DFT results

aqueous complexation reaction [Al(H₂O)₆]³⁺ + C₅H₇O₂⁻ = [Al(C₅H₇O₂)(H₂O)₄]²⁺ + 2 H₂O, ligand, in any protonation state: acetylacetonate | ωB97M-V/SMD//B3LYP-D4 with 12 explicit outer waters (remark: this method missed its lab check; the method's mean absolute error on like measurements is 1.8 log units) | log10 of the binding constant at 25 °C: 14.0 | standard Gibbs energy of reaction at 25 °C: -80.0 kJ/mol
reaction of [Fe(NH₃)₄(H₂O)₂]³⁺ with NH₃ in water to yield [Fe(NH₃)₅(H₂O)]³⁺ and H₂O | r²SCAN-D4/SMD//B3LYP-D4 with no outer waters (remark: the same calculation in ωB97M-V/SMD missed its lab check; the method's mean absolute error on like measurements is 8.8 log units) | log10 of the binding constant at 25 °C: 6.1
Cu(H₂O)₄+ + CH₄N₂O = Cu(CH₄N₂O)(H₂O)₂+ + 2 H₂O (in water), ligand, in any protonation state: urea | ωB97M-V/SMD//B3LYP-D4 with 12 explicit outer waters plus a DLPNO-CCSD(T) correction found without them (remark: the same calculation in ωB97M-V/SMD missed its lab check; the method's mean absolute error on like measurements is 2.3 log units) | log10 of the binding constant at 25 °C: 2.2
formation of [Cu(C₂H₂N₃)(H₂O)₂] and 2 H₂O from [Cu(H₂O)₄]⁺ and C₂H₂N₃⁻ in aqueous solution, ligand, in any protonation state: 1,2,3-triazole | PBE0-D3(BJ)/SMD//B3LYP-D4 with 12 explicit outer waters (remark: the same calculation in ωB97M-V/SMD missed its lab check; the method's mean absolute error on like measurements is 2.2 log units) | log10 of the binding constant at 25 °C: 9.9
substitution of NH₂OH for H₂O in aqueous [Fe(NH₂OH)(H₂O)₅]²⁺ to form [Fe(NH₂OH)₂(H₂O)₄]²⁺, ligand, in any protonation state: hydroxylamine | ωB97M-V/C-PCM//B3LYP-D4 with no outer waters (remark: the same calculation in ωB97M-V/SMD missed its lab check) | log10 of the binding constant at 25 °C: 0.2
conversion of aqueous [Hg(H₂O)₆]²⁺ to [Hg(NO₃)(H₂O)₅]⁺ by uptake of NO₃⁻ and loss of H₂O, ligand, in any protonation state: nitrate | DLPNO-CCSD(T)/CBS//B3LYP-D4 plus ωB97M-V/SMD solvation with no outer waters (remark: the same calculation in ωB97M-V/SMD missed its lab check; the method's mean absolute error on like measurements is 9.5 log units) | log10 of the binding constant at 25 °C: 2.2
aqueous complexation reaction [Fe(H₂O)₆]³⁺ + C₅HF₆O₂⁻ = [Fe(C₅HF₆O₂)(H₂O)₄]²⁺ + 2 H₂O, ligand, in any protonation state: hexafluoroacetylacetonate | PBE0-D3(BJ)/SMD//B3LYP-D4 with 12 explicit outer waters (remark: the same calculation in ωB97M-V/SMD missed its lab check; the method's mean absolute error on like measurements is 2.2 log units) | log10 of the binding constant at 25 °C: 6.0
conversion of [Ru(H₂O)₆]²⁺ to [Ru(C₂H₈N₂)(H₂O)₄]²⁺ in water with uptake of one C₂H₈N₂ and loss of 2 H₂O, ligand, in any protonation state: ethylenediamine | LC-ωPBE-D3(BJ)/SMD//B3LYP-D4 with no outer waters (remark: the same calculation in ωB97M-V/SMD missed its lab check; the method's mean absolute error on like measurements is 8.8 log units) | log10 of the binding constant at 25 °C: 25.0
the aqueous equilibrium [Au(H2O)4]³⁺ + C3H3N2⁻ ⇌ [Au(C3H4N2)(OH)(H2O)2]²⁺ + H2O, ligand, in any protonation state: imidazole | DLPNO-CCSD(T)/CBS//B3LYP-D4 plus ωB97M-V/SMD solvation with no outer waters (remark: the same calculation in ωB97M-V/SMD missed its lab check; the method's mean absolute error on like measurements is 9.5 log units) | log10 of the binding constant at 25 °C: 57.8
aqueous complex formation ([Pt(H₂O)₄]^2+ + C₃H₂O₄^2- = [Pt(C₃H₂O₄)(H₂O)₂] + 2 H₂O), ligand, in any protonation state: malonate | DLPNO-CCSD(T)/CBS//B3LYP-D4 plus ωB97M-V/SMD solvation with no outer waters (remark: the same calculation in ωB97M-V/SMD missed its lab check; the method's mean absolute error on like measurements is 9.5 log units; a structure keeps a stray imaginary mode) | log10 of the binding constant at 25 °C: 29.0
the aqueous equilibrium [Ni(H2O)6]²⁺ + HO2⁻ ⇌ [Ni(HO2)(H2O)5]⁺ + H2O, ligand, in any protonation state: peroxide | ωB97M-V/SMD//B3LYP-D4 with 12 explicit outer waters (remark: this method missed its lab check; the method's mean absolute error on like measurements is 1.8 log units) | log10 of the binding constant at 25 °C: 5.6 | standard Gibbs energy of reaction at 25 °C: -31.8 kJ/mol
aqueous complex formation ([Sn(H₂O)₅]^2+ + C₂H₆O₇P₂^2- = [Sn(C₂H₆O₇P₂)(H₂O)₂] + 3 H₂O), ligand, in any protonation state: 1-hydroxyethane-1,1-diphosphonate | ωB97M-V/SMD//B3LYP-D4 with 12 explicit outer waters (remark: this method missed its lab check; the method's mean absolute error on like measurements is 1.8 log units) | log10 of the binding constant at 25 °C: 5.2 | standard Gibbs energy of reaction at 25 °C: -29.6 kJ/mol
aqueous complexation reaction [Fe(H₂O)₆]³⁺ + C₂H₃O₃⁻ = [Fe(C₂H₃O₃)(H₂O)₄]²⁺ + 2 H₂O, ligand, in any protonation state: glycolate | LC-ωPBE-D3(BJ)/SMD//B3LYP-D4 with no outer waters (remark: the same calculation in ωB97M-V/SMD missed its lab check; the method's mean absolute error on like measurements is 8.8 log units) | log10 of the binding constant at 25 °C: 15.1
the aqueous equilibrium [Cu(H2O)4]⁺ + C4H4NO2⁻ ⇌ [Cu(C4H4NO2)(H2O)] + 3 H2O, ligand, in any protonation state: succinimidate | PBE0-D3(BJ)/SMD//B3LYP-D4 with no outer waters (remark: the same calculation in ωB97M-V/SMD missed its lab check; the method's mean absolute error on like measurements is 8.8 log units) | log10 of the binding constant at 25 °C: 13.3
formation of [CeCl(H₂O)₇]²⁺ from [Ce(H₂O)₈]³⁺ and Cl⁻ in aqueous solution with release of H₂O | ωB97M-V/SMD//B3LYP-D4 with no outer waters (remark: this method missed its lab check; the method's mean absolute error on like measurements is 8.1 log units) | log10 of the binding constant at 25 °C: 5.7 | standard Gibbs energy of reaction at 25 °C: -32.7 kJ/mol
the aqueous equilibrium [Co(H2O)6]³⁺ + CH2N5⁻ ⇌ [Co(CH2N5)(H2O)5]²⁺ + H2O, ligand, in any protonation state: 5-aminotetrazolate | r²SCAN-D4/SMD//B3LYP-D4 with 12 explicit outer waters (remark: the same calculation in ωB97M-V/SMD missed its lab check; the method's mean absolute error on like measurements is 1.9 log units; a ligand is largely a radical, so the oxidation state is only formal) | log10 of the binding constant at 25 °C: 1.3
[VOF(H₂O)₄]⁺ + F⁻ ⇌ [VOF₂(H₂O)₃] + H₂O in water | PBE0-D3(BJ)/SMD//B3LYP-D4 with 12 explicit outer waters (remark: the same calculation in ωB97M-V/SMD missed its lab check; the method's mean absolute error on like measurements is 2.2 log units) | log10 of the binding constant at 25 °C: 2.4
formation of [Co(NO₃)₂(H₂O)₃] and 2 H₂O from [Co(NO₃)(H₂O)₅]⁺ and NO₃⁻ in aqueous solution, ligand, in any protonation state: nitrate | r²SCAN-D4/SMD//B3LYP-D4 with 12 explicit outer waters (remark: the same calculation in ωB97M-V/SMD missed its lab check; the method's mean absolute error on like measurements is 1.9 log units) | log10 of the binding constant at 25 °C: 2.3
[Fe(H₂O)₆]^3+ + S₂O₃^2- = [Fe(S₂O₃)(H₂O)₅]^+ + H₂O (aqueous), ligand, in any protonation state: thiosulfate | PBE0-D3(BJ)/SMD//B3LYP-D4 with no outer waters (remark: the same calculation in ωB97M-V/SMD missed its lab check; the method's mean absolute error on like measurements is 8.8 log units) | log10 of the binding constant at 25 °C: 22.7
aqueous complexation reaction [In(H₂O)₆]³⁺ + C₂H₄NO₂⁻ = [In(C₂H₄NO₂)(H₂O)₄]²⁺ + 2 H₂O, ligand, in any protonation state: acetohydroxamate | ωB97M-V/SMD//B3LYP-D4 with 12 explicit outer waters plus a DLPNO-CCSD(T) correction found without them (remark: the same calculation in ωB97M-V/SMD missed its lab check; the method's mean absolute error on like measurements is 2.3 log units) | log10 of the binding constant at 25 °C: 13.0
aqueous equilibrium [TeCl5]⁻ + Cl⁻ ⇌ [TeCl6]²⁻ | PBE0-D3(BJ)/SMD//B3LYP-D4 with 12 explicit outer waters (remark: the same calculation in ωB97M-V/SMD missed its lab check; the method's mean absolute error on like measurements is 2.2 log units) | log10 of the binding constant at 25 °C: 2.0
the aqueous equilibrium [TiF2(H2O)4]²⁺ + F⁻ ⇌ [TiF3(H2O)3]⁺ + H2O | ωB97M-V/C-PCM//B3LYP-D4 with no outer waters (remark: the same calculation in ωB97M-V/SMD missed its lab check) | log10 of the binding constant at 25 °C: 37.3
reaction of [Ru(H₂O)₆]³⁺ with C₂H₃N₃ in water to yield [Ru(C₂H₃N₃)(H₂O)₅]³⁺ and H₂O, ligand, in any protonation state: 1,2,3-triazole | PBE0-D3(BJ)/SMD//B3LYP-D4 with 12 explicit outer waters (remark: the same calculation in ωB97M-V/SMD missed its lab check; the method's mean absolute error on like measurements is 2.2 log units) | log10 of the binding constant at 25 °C: 7.6
Cu(H₂O)₄+ + C₇H₆N₂ = Cu(C₇H₆N₂)(H₂O)₂+ + 2 H₂O (in water), ligand, in any protonation state: benzimidazole | PBE0-D3(BJ)/SMD//B3LYP-D4 with 12 explicit outer waters (remark: the same calculation in ωB97M-V/SMD missed its lab check; the method's mean absolute error on like measurements is 2.2 log units) | log10 of the binding constant at 25 °C: 5.9
the aqueous equilibrium [Ru(H2O)6]³⁺ + CH3S⁻ ⇌ [Ru(CH3S)(H2O)5]²⁺ + H2O, ligand, in any protonation state: methanethiolate | r²SCAN-D4/SMD//B3LYP-D4 with no outer waters (remark: the same calculation in ωB97M-V/SMD missed its lab check; the method's mean absolute error on like measurements is 8.8 log units) | log10 of the binding constant at 25 °C: 39.6
the aqueous equilibrium [Zn(H2O)6]²⁺ + CHN4⁻ ⇌ [Zn(CHN4)(H2O)5]⁺ + H2O, ligand, in any protonation state: tetrazolate | LC-ωPBE-D3(BJ)/SMD//B3LYP-D4 with no outer waters (remark: the same calculation in ωB97M-V/SMD missed its lab check; the method's mean absolute error on like measurements is 8.8 log units) | log10 of the binding constant at 25 °C: 5.9
aqueous complex formation ([Cu(H₂O)₆]^2+ + C₇H₃NO₄^2- = [Cu(C₇H₃NO₄)(H₂O)₂] + 4 H₂O), ligand, in any protonation state: dipicolinate | ωB97M-V/SMD//B3LYP-D4 with 12 explicit outer waters (remark: this method missed its lab check; the method's mean absolute error on like measurements is 1.8 log units; a structure keeps a stray imaginary mode) | log10 of the binding constant at 25 °C: 13.5 | standard Gibbs energy of reaction at 25 °C: -76.8 kJ/mol
aqueous equilibrium [Ce(H2O)8]³⁺ + C10H12N2O8⁴⁻ ⇌ [Ce(C10H12N2O8)(H2O)2]⁻ + 6 H2O, ligand, in any protonation state: ethylenediaminetetraacetate | ωB97M-V/SMD//B3LYP-D4 with no outer waters (remark: this method missed its lab check; the method's mean absolute error on like measurements is 8.1 log units) | log10 of the binding constant at 25 °C: 43.6 | standard Gibbs energy of reaction at 25 °C: -249.0 kJ/mol
reaction of [Co(NH₃)₅(H₂O)]³⁺ with NH₃ in water to yield [Co(NH₃)₆]³⁺ and H₂O | ωB97M-V/C-PCM//B3LYP-D4 with no outer waters (remark: the same calculation in ωB97M-V/SMD missed its lab check) | log10 of the binding constant at 25 °C: 8.4
the aqueous equilibrium [Bi(H2O)8]³⁺ + C6H4N3⁻ ⇌ [Bi(C6H5N3)(OH)(H2O)6]²⁺ + H2O, ligand, in any protonation state: benzotriazole | ωB97M-V/C-PCM//B3LYP-D4 with no outer waters (remark: the same calculation in ωB97M-V/SMD missed its lab check) | log10 of the binding constant at 25 °C: 16.6
solution-phase step [Cd(NH₂OH)(H₂O)₅]²⁺ + NH₂OH → [Cd(NH₂OH)₂(H₂O)₅]²⁺ (solvent: water), ligand, in any protonation state: hydroxylamine | r²SCAN-D4/SMD//B3LYP-D4 with no outer waters (remark: the same calculation in ωB97M-V/SMD missed its lab check; the method's mean absolute error on like measurements is 8.8 log units) | log10 of the binding constant at 25 °C: 1.5
conversion of aqueous [Fe(H₂O)₆]²⁺ to [Fe(C₃H₄N₂)(OH)(H₂O)₄]⁺ by uptake of C₃H₃N₂⁻ and loss of H₂O, ligand, in any protonation state: pyrazole | ωB97M-V/SMD//B3LYP-D4 with 12 explicit outer waters (remark: this method missed its lab check; the method's mean absolute error on like measurements is 1.8 log units) | log10 of the binding constant at 25 °C: 10.0 | standard Gibbs energy of reaction at 25 °C: -57.0 kJ/mol